First-principles data

Formula & Symmetry & System & Functional & Remark & Formation energy E$_{f}$ [eV] \\
\hline
ordered GaP$_{0.625}$Sb$_{0.375}$ & Pm & neutral Ga-on-P antisite defect (site 4 of 5), 32-atom supercell, elemental reference states & r2SCAN+rVV10+SOC & doubtful: it includes the strain energy of another functional's geometry & 1.94 \\